DFT results

gaseous Sc(MeCp)⁺, doublet, cation of: (methylcyclopentadienyl)scandium; ωB97X-D3(BJ); distance from the Sc centre to the nearest ligand C atom 2.315 Å; longest center-to-ligand Sc–C distance 2.406 Å
gas-phase dissociative electron attachment e⁻ + In(vinyl)2 → In(vinyl) + C2H3⁻; PBE0-D3(BJ)//ωB97X-D3(BJ) (remark: not checked against measurements); 0 K thermochemical limit for the reaction 0.88 eV